{"compound": "amorphous InGaZnO_x (In/Ga/Zn molar ratio 4/1/1)", "system": "O atom (bonded to 3 In; 2.66 Å from the defect) at an O vacancy holding two H (charge 0; as two H on metals; the missing O was bonded to 4 In; nearest metals In at 2.2 Å, In at 2.2 Å, In at 2.2 Å, In at 2.3 Å and In at 3.7 Å)", "method": "LAK on r²SCAN geometries", "remark": "such values missed their lab check; a learned potential made the glass; includes a lasting rearrangement of the glass", "nuclear quadrupole coupling constant C_Q of ¹⁷O [MHz]": 4.35}